Task: estimate the DFT-PBEsol result for Nb6AlGa (Pm-3).
Answer: enthalpy of formation -0.20 eV atom⁻¹

Task: estimate the SevenNet-l3i5 (machine-learned potential) result for monoclinic ordered NaTa$_{0.25}$Nb$_{0.75}$Se$_{1.5}$Te$_{0.5}$ (No. 8).
Answer: enthalpy of formation -0.88 eV atom⁻¹

Q: What does MACE-MPA-0 (machine-learned potential) give for Y2FeGa6 (Fm-3m)?
A: The enthalpy of formation is -0.53 eV atom⁻¹.

Task: estimate the BEEF-vdW result for orthorhombic Cu$_4$Sn$_3$Bi (No. 25).
Answer: enthalpy of formation 0.04 eV atom⁻¹

Q: What does DFT-r2SCAN give for Y3Pd2Cd4 (C2/m)?
A: The enthalpy of formation is -0.56 eV atom⁻¹.

Task: estimate the PET-OMat-S (machine-learned potential) result for Al2B5N7 (C2).
Answer: enthalpy of formation -1.07 eV atom⁻¹

Task: estimate the DFT (LDA) result for tetragonal RhIn$_6$ (No. 123).
Answer: enthalpy of formation -0.10 eV atom⁻¹

Task: estimate the DFT-HSE06 result for triclinic Mg$_2$Zn$_3$S$_2$O$_3$ (No. 1).
Answer: enthalpy of formation -1.61 eV atom⁻¹